Calculations on Hf8C2N3 (C2/m, #12) with DFT (r2SCAN) yield an elastic constant C46 of -25.4 GPa.
With DFT (r2SCAN), we obtain for SrLaAl (Cmcm) an elastic constant C11 of 44.7 GPa, an elastic constant C12 of 13.4 GPa, an elastic constant C13 of 15.8 GPa, an elastic constant C22 of 30.3 GPa, an elastic constant C23 of 11.8 GPa and an elastic constant C33 of 59.4 GPa.
Calculations on MnFe(PO4)2 (P2_1/m, #11) with r2SCAN+U yield an elastic constant C44 of 43.9 GPa, an elastic constant C55 of 52.1 GPa, an elastic constant C66 of 25.2 GPa, an elastic constant C15 of -2.7 GPa, an elastic constant C25 of -6.8 GPa and an elastic constant C35 of -1.7 GPa.
Calculations on Sr2Ge3 (Cmcm, #63) with DFT (r2SCAN) (remark: elastically unstable) yield an elastic constant C11 of 80.0 GPa, an elastic constant C12 of 21.2 GPa, an elastic constant C13 of 29.2 GPa, an elastic constant C22 of 54.5 GPa, an elastic constant C23 of 35.8 GPa and an elastic constant C33 of 81.7 GPa.
With r2SCAN+rVV10, we obtain for C7H8MnN4O3 (P-1) an elastic constant C24 of 5.1 GPa, an elastic constant C25 of 5.3 GPa, an elastic constant C26 of 1.6 GPa, an elastic constant C34 of 8.5 GPa, an elastic constant C35 of 18.8 GPa and an elastic constant C36 of 0.8 GPa.
With r2SCAN+rVV10, we obtain for C10H14MnN8O2 (P-1, #2) an elastic constant C24 of 1.7 GPa, an elastic constant C25 of -4.2 GPa, an elastic constant C26 of -8.5 GPa, an elastic constant C34 of 2.0 GPa, an elastic constant C35 of 2.6 GPa and an elastic constant C36 of -1.3 GPa.
Calculations on BaSr2S3 (P-3m1, #164) with r2SCAN+rVV10 yield an elastic constant C11 of 90.7 GPa, an elastic constant C12 of 26.8 GPa, an elastic constant C13 of 35.7 GPa, an elastic constant C33 of 84.8 GPa, an elastic constant C44 of 41.6 GPa and an elastic constant C14 of 12.3 GPa.
With r2SCAN+U, we obtain for Fe7Ti5O18 (P1, #1) an elastic constant C11 of 266 GPa, an elastic constant C12 of 141 GPa, an elastic constant C13 of 130 GPa, an elastic constant C22 of 286 GPa, an elastic constant C23 of 156 GPa and an elastic constant C33 of 315 GPa.